First-principles data

Compound & Symmetry & Theory & Remark & Result \\
\hline
HfZrNb3MoN6 & Amm2 & PET-OMAD-S (machine-learned potential) & - & arithmetic mean of the Voigt and Reuss shear moduli 146.7 GPa; VRH Young's modulus 374.3 GPa; maximum phonon frequency at Γ (simulation cell) 640.8 cm^-1; alloy formation enthalpy from the Amm2 parent compounds Hf2Nb3MoN6 and Zr2Nb3MoN6 1.642 meV atom⁻¹; VRH Poisson's ratio 0.275; polycrystalline longitudinal elastic wave velocity vl 7.081 km s⁻¹ \\
ordered Ba0.5Sr0.5Au2 & P6/mmm & PET-OMat-S (machine-learned potential) & - & arithmetic mean of the Voigt and Reuss shear moduli 13.88 GPa; VRH Young's modulus 37.80 GPa; c11 83.74 GPa; c12 64.45 GPa; c13 28.96 GPa; c33 44.21 GPa \\
ordered K2.5Li0.5As & R-3m & MACE-MPA-0 (machine-learned potential) & - & arithmetic mean of the Voigt and Reuss shear moduli 7.22 GPa; VRH Young's modulus 18.68 GPa; c11 30.65 GPa; c12 13.36 GPa; c13 3.88 GPa; c33 32.79 GPa \\
MgAuAg3 & Cmcm & MACE-MPA-0 (machine-learned potential) & - & arithmetic mean of the Voigt and Reuss shear moduli 27.11 GPa; VRH Young's modulus 73.25 GPa; VRH Poisson's ratio 0.351; polycrystalline longitudinal elastic wave velocity vl 3.426 km s⁻¹; aggregate shear-wave velocity VS 1.641 km s⁻¹; Debye temperature ΘD from the average sound velocity 209.7 K \\
Hf3Cu2Al7 & R-3m & MACE-MPA-0 (machine-learned potential) & - & arithmetic mean of the Voigt and Reuss shear moduli 74.45 GPa; VRH Young's modulus 189.5 GPa; VRH Poisson's ratio 0.272; polycrystalline longitudinal elastic wave velocity vl 5.742 km s⁻¹; aggregate shear-wave velocity VS 3.212 km s⁻¹; Debye temperature ΘD from the average sound velocity 419.6 K \\
AgGa2AsSe2 & I-4m2 & GGA-PBEsol & - & arithmetic mean of the Voigt and Reuss shear moduli 23.80 GPa; VRH Young's modulus 63.34 GPa; c11 101.0 GPa; c12 30.99 GPa; c13 51.56 GPa; c33 91.20 GPa \\
ScRuCoP2 & I-4m2 & MACE-MPA-0 (machine-learned potential) & - & arithmetic mean of the Voigt and Reuss shear moduli 66.15 GPa; VRH Young's modulus 175.3 GPa; c11 265.1 GPa; c12 116.7 GPa; c13 117.7 GPa; c33 266.8 GPa \\
CoTeS2 & R-3m & MACE-MPA-0 (machine-learned potential) & - & arithmetic mean of the Voigt and Reuss shear moduli 10.66 GPa; VRH Young's modulus 30.34 GPa; c11 92.42 GPa; c12 62.70 GPa; c13 29.30 GPa; c33 172.6 GPa \\
ordered WS1.5Se0.5 & P2/m & GFN1-xTB (tight binding) & doubtful: it relaxed to a cell whose proportions differ from the given one's by over 8% & arithmetic mean of the Voigt and Reuss shear moduli 37.34 GPa; VRH Young's modulus 92.99 GPa; VRH Poisson's ratio 0.245 \\
Ba4Pd8As4Bi3Sb & Amm2 & PET-OMat-S (machine-learned potential) & - & arithmetic mean of the Voigt and Reuss shear moduli 29.45 GPa; VRH Young's modulus 76.36 GPa; maximum phonon frequency at Γ (simulation cell) 193.4 cm^-1; alloy formation enthalpy from the I4/mmm parent compounds BaPd2AsSb and BaPd2AsBi 0.622 meV atom⁻¹; VRH Poisson's ratio 0.296; polycrystalline longitudinal elastic wave velocity vl 3.492 km s⁻¹ \\
MgZn6O7 & R3m & MACE-MPA-0 (machine-learned potential) & - & arithmetic mean of the Voigt and Reuss shear moduli 42.77 GPa; VRH Young's modulus 115.4 GPa; c11 202.3 GPa; c12 98.57 GPa; c13 83.20 GPa; c33 215.2 GPa \\
LuPdPb & P-62m & SevenNet-l3i5 (machine-learned potential) & - & arithmetic mean of the Voigt and Reuss shear moduli 20.14 GPa; VRH Young's modulus 56.01 GPa; c11 117.5 GPa; c12 77.27 GPa; c13 74.94 GPa; c33 90.35 GPa \\
Mn2Fe10CoNi & Amm2 & MEAM (force field) & - & arithmetic mean of the Voigt and Reuss shear moduli 48.33 GPa; VRH Young's modulus 132.5 GPa; maximum phonon frequency at Γ (simulation cell) 267.8 cm^-1; VRH Poisson's ratio 0.371; polycrystalline longitudinal elastic wave velocity vl 5.461 km s⁻¹; aggregate shear-wave velocity VS 2.472 km s⁻¹ \\
Fe9Al7In5 & P1 & PET-OMat-S (machine-learned potential) & - & arithmetic mean of the Voigt and Reuss shear moduli 47.50 GPa; VRH Young's modulus 123.7 GPa; maximum phonon frequency at Γ (simulation cell) 386.8 cm^-1; alloy formation enthalpy from the C2/m parent compounds Fe3Al4 and Fe3In4 63.28 meV atom⁻¹; VRH Poisson's ratio 0.302; polycrystalline longitudinal elastic wave velocity vl 5.070 km s⁻¹ \\
Fe4Co6NiPd5 & P-1 & MACE-MPA-0 (machine-learned potential) & - & arithmetic mean of the Voigt and Reuss shear moduli 64.60 GPa; VRH Young's modulus 172.0 GPa; maximum phonon frequency at Γ (simulation cell) 251.2 cm^-1; VRH Poisson's ratio 0.331; polycrystalline longitudinal elastic wave velocity vl 5.220 km s⁻¹; aggregate shear-wave velocity VS 2.623 km s⁻¹ \\
ordered ScTa0.5Nb0.5O4 & P2 & MACE-MPA-0 (machine-learned potential) & - & arithmetic mean of the Voigt and Reuss shear moduli 65.41 GPa; VRH Young's modulus 173.0 GPa; VRH Poisson's ratio 0.322; polycrystalline longitudinal elastic wave velocity vl 6.638 km s⁻¹; aggregate shear-wave velocity VS 3.399 km s⁻¹; Debye temperature ΘD from the average sound velocity 494.9 K \\
Sc5AsTe5 & C2/m & PET-OMat-S (machine-learned potential) & - & arithmetic mean of the Voigt and Reuss shear moduli 34.81 GPa; VRH Young's modulus 85.84 GPa; VRH Poisson's ratio 0.233; polycrystalline longitudinal elastic wave velocity vl 4.325 km s⁻¹; aggregate shear-wave velocity VS 2.552 km s⁻¹; Debye temperature ΘD from the average sound velocity 282.4 K \\
FeRuZn6 & Cmcm & PET-OMat-S (machine-learned potential) & not the ground state & arithmetic mean of the Voigt and Reuss shear moduli 57.17 GPa; VRH Young's modulus 148.5 GPa; maximum phonon frequency at Γ (simulation cell) 251.1 cm^-1; alloy formation enthalpy from the I4/mmm parent compounds RuZn3 and FeZn3 -7.047 meV atom⁻¹; VRH Poisson's ratio 0.298; polycrystalline longitudinal elastic wave velocity vl 4.907 km s⁻¹ \\
Cd2Hg2Zn4SeS7 & Pm & Stillinger-Weber (force field) & - & arithmetic mean of the Voigt and Reuss shear moduli 32.18 GPa; VRH Young's modulus 84.72 GPa; maximum phonon frequency at Γ (simulation cell) 446.5 cm^-1; alloy formation enthalpy from the R3m parent compounds CdHgZn2S4 and CdHgZn2Se4 1.212 meV atom⁻¹; VRH Poisson's ratio 0.316; polycrystalline longitudinal elastic wave velocity vl 4.688 km s⁻¹ \\
Fe5Ni6Cu & Cmmm & SevenNet-l3i5 (machine-learned potential) & - & arithmetic mean of the Voigt and Reuss shear moduli 61.81 GPa; VRH Young's modulus 169.2 GPa; VRH Poisson's ratio 0.368; polycrystalline longitudinal elastic wave velocity vl 5.917 km s⁻¹; aggregate shear-wave velocity VS 2.701 km s⁻¹; Debye temperature ΘD from the average sound velocity 403.3 K \\
Ca2Mg3ZnIn & P-1 & PET-MAD-S 1.6 (machine-learned potential) & - & arithmetic mean of the Voigt and Reuss shear moduli 19.13 GPa; VRH Young's modulus 48.34 GPa; maximum phonon frequency at Γ (simulation cell) 270.6 cm^-1; alloy formation enthalpy from the C2/m parent compounds Ca2Mg3Zn2 and Ca2Mg3In2 9.879 meV atom⁻¹; VRH Poisson's ratio 0.263; polycrystalline longitudinal elastic wave velocity vl 4.403 km s⁻¹ \\
Y3Sn3Ge & Cmcm & PET-MAD-S 1.6 (machine-learned potential) & - & arithmetic mean of the Voigt and Reuss shear moduli 36.79 GPa; VRH Young's modulus 91.85 GPa; maximum phonon frequency at Γ (simulation cell) 188.4 cm^-1; VRH Poisson's ratio 0.248; polycrystalline longitudinal elastic wave velocity vl 4.187 km s⁻¹; aggregate shear-wave velocity VS 2.422 km s⁻¹ \\
ordered Sn0.5Ge0.5Se0.125S0.125Te0.75 & Pm & PET-OMat-S (machine-learned potential) & - & arithmetic mean of the Voigt and Reuss shear moduli 15.83 GPa; VRH Young's modulus 40.23 GPa; maximum phonon frequency at Γ (simulation cell) 200.2 cm^-1; VRH Poisson's ratio 0.270; polycrystalline longitudinal elastic wave velocity vl 2.943 km s⁻¹; aggregate shear-wave velocity VS 1.651 km s⁻¹ \\
Y8CoCu3S4 & Cm & MACE-MPA-0 (machine-learned potential) & - & arithmetic mean of the Voigt and Reuss shear moduli 40.26 GPa; VRH Young's modulus 103.2 GPa; maximum phonon frequency at Γ (simulation cell) 267.9 cm^-1; alloy formation enthalpy from the Cmcm parent compounds Y2CuS and Y2CoS 3.352 meV atom⁻¹; VRH Poisson's ratio 0.282; polycrystalline longitudinal elastic wave velocity vl 5.028 km s⁻¹ \\